First-principles data

[PBEsol] a single Ru adatom on Cu(111) with Mo in a quarter of its top layer (remark: the added element's arrangement is assumed): shortest adatom–Cu bond length at the saddle point of the hop with the lowest activation energy = 2.29 Å, hTS of the easiest hop (zero at the clean surface's outermost atom) = 1.42 Å, Bader charge at the saddle point for the most favorable hop = -0.26 e, magnitude of the adatom's Hirshfeld spin moment at the transition state of the lowest-barrier hop = 0.45 μ_B